Calculated properties

Crystal; Space group; Case; Theory; Remark; Result
Na2Li3F5; I4/mmm; +3% biaxial strain in the (001) plane, other dimensions held; DFT-PBE; -; "strain energy 6.924 meV/atom; direction-averaged in-plane stress σip (positive for tension) 3.030 GPa"
TiCrC₂; R3̄m, #166; +1.6% biaxial strain in (0001), no Poisson relaxation; PET-MAD-S 1.6 (machine-learned potential); -; "strain energy 9.415 meV/atom; direction-averaged in-plane stress σip (positive for tension) 9.950 GPa"
GaBP2; P3m1; +2% biaxial strain in the (0001) plane; SevenNet-0 (machine-learned potential); -; "strain energy 6.850 meV/atom; direction-averaged in-plane stress σip (positive for tension) 3.477 GPa"
InGa4AlP6; Cm; +0.5% biaxial strain in the (100) plane; PET-OMAD-S (machine-learned potential); -; "strain energy 0.495 meV/atom; direction-averaged in-plane stress σip (positive for tension) 0.752 GPa"
CuI; -; two-dimensional crystal, in-plane uniaxial ε = +3%, ⊥ shortest lattice translation, other dimensions kept constant; PET-OMat-S (machine-learned potential); -; "strain energy 3.465 meV/atom; uniaxial stress (tension positive) 0.851 N/m"
Bi₃SbTe₆; R3m, #160; -1% equibiaxial strain in (0001); rev-vdW-DF2; -; "strain energy 1.461 meV/atom; direction-averaged in-plane stress σip (positive for tension) -0.632 GPa"
CsCrP₂Se₇; C2, #5; [100] axis strained uniaxially by +1%; MACE-MPA-0 (machine-learned potential); -; "strain energy 0.347 meV/atom; uniaxial tensile stress (negative in compression) 0.355 GPa"
ordered Ga₀.₂₅Al₀.₇₅As₀.₂₅Sb₀.₇₅; Cm, #8; -2% equibiaxial strain in (100); PET-OMAD-S (machine-learned potential); -; "strain energy 8.172 meV/atom; direction-averaged in-plane stress σip (positive for tension) -2.439 GPa"
wurtzite GaN; P63mc; +3% biaxial strain in the (0001) plane; Tersoff (force field); -; "strain energy 25.81 meV/atom; direction-averaged in-plane stress σip (positive for tension) 11.68 GPa"
In₂GaAsSb₂; Pmn2₁, #31; ε = +2.4% along [100], all other strain components zero; DFT-PBEsol; -; "strain energy 4.323 meV/atom; uniaxial tensile stress (negative in compression) 1.943 GPa"
ordered Ga₀.₅Al₀.₂₅In₀.₂₅Sb; Pmm2, #25; ε = +4.5% along [010], all other strain components zero; DFT-PBE; doubtful; strain energy 14.99 meV/atom
Ba₂SnTiO₆; Fm3̄m, #225; [110] axis strained uniaxially by -3%; PET-MAD-S 1.6 (machine-learned potential); -; "strain energy 10.76 meV/atom; uniaxial tensile stress (negative in compression) -8.669 GPa"
ordered In₀.₅Al₀.₅N; Pmn2₁, #31; +1.5% equibiaxial strain in (001); PET-MAD-S 1.6 (machine-learned potential); -; "strain energy 6.102 meV/atom; direction-averaged in-plane stress σip (positive for tension) 5.030 GPa"
h-BN; P63/mmc; -0.75% uniaxial strain along [0001]; DFT (LDA); -; "strain energy 0.065 meV/atom; uniaxial tensile stress (negative in compression) -0.342 GPa"
RuIrO₄; P4̄2₁m, #113; -3% equibiaxial strain in (110); MACE-MPA-0 (machine-learned potential); -; "strain energy 35.22 meV/atom; direction-averaged in-plane stress σip (positive for tension) -18.06 GPa"
CdHgZnTe3; P3m1; -3.6% biaxial strain in the (0001) plane; DFT-r2SCAN; -; "strain energy 21.74 meV/atom; direction-averaged in-plane stress σip (positive for tension) -3.019 GPa"
hexagonal perovskite CsMgCl₃; -; -1.5% equibiaxial strain in (0001); DFT-PBE; -; "strain energy 2.099 meV/atom; direction-averaged in-plane stress σip (positive for tension) -0.515 GPa"
IrGe; Pnma; +1% biaxial strain in the (001) plane, other dimensions held; PET-OMat-S (machine-learned potential); -; "strain energy 4.012 meV/atom; direction-averaged in-plane stress σip (positive for tension) 3.905 GPa"
ordered AlSe₀.₇₅S₀.₂₅; P3m1, #156; [112̄0] axis strained uniaxially by +1%; PET-OMAD-S+D3(BJ) (machine-learned potential); -; "strain energy 0.428 meV/atom; uniaxial tensile stress (negative in compression) 0.691 GPa"
W₃S₄Se₂; -; two-dimensional crystal, strained +1.2% along both in-plane axes; CHGNet 0.3.0 (machine-learned potential); -; "strain energy 3.695 meV/atom; average in-plane stress (tensile positive) 1.583 N/m"
ordered InP₀.₅As₀.₂₅Sb₀.₂₅; R3m, #160; -0.8% equibiaxial strain in (0001); PET-MAD-S 1.6 (machine-learned potential); -; "strain energy 1.287 meV/atom; direction-averaged in-plane stress σip (positive for tension) -0.905 GPa"
ordered Ti₀.₅Zr₀.₅S₂; P3̄m1, #164; +2.4% biaxial strain in (0001), no Poisson relaxation; CHGNet 0.3.0+D3(BJ) (machine-learned potential); -; "strain energy 9.426 meV/atom; direction-averaged in-plane stress σip (positive for tension) 3.585 GPa"
GdCo₃B₂; P6/mmm, #191; [0001] axis strained uniaxially by -3%; SevenNet-l3i5 (machine-learned potential); -; "strain energy 3.427 meV/atom; uniaxial tensile stress (negative in compression) -3.241 GPa"
ordered Sc₀.₅Al₀.₅N; C2/m, #12; +1% equibiaxial strain in (001); DFT (LDA); -; "strain energy 2.890 meV/atom; direction-averaged in-plane stress σip (positive for tension) 4.732 GPa"